Simulation summary

At the r2SCAN level, AgF6NaSi [P321, #150] shows a mean atomic volume of 13.5 Å^3/atom.
According to r2SCAN, BiO5Sr3 [P-1, #2] has a ρ_calc of 5.93 g/cm3, an energy relative to competing phases of 36 meV/atom and a cohesive energy of 4.84 eV/atom.
At the spin-polarised G0W0@HSE06 (with r2SCAN+U's spin-orbit coupling added) level, Cr4FeNaS8 [Cm, #8] (start: HSE06) shows a fundamental gap from one-shot GW on top of HSE06 including spin–orbit effects of 1.34 eV, a CBM spin splitting (G0W0+SOC, HSE06 starting point) of 1.41 eV and a separation between the CBM and the lowest empty d state in spin-orbit-corrected one-shot GW starting from HSE06 of 0.00 eV.
At the r2SCAN+U level, FeO2Tl [Ima2, #46] shows a largest atomic magnetic moment of 3.69 μ_B, a volume magnetization μ_0M of 0.00 T and an energy of the lowest non-ferromagnetic order relative to the ferromagnetic state of -304 meV per magnetic atom.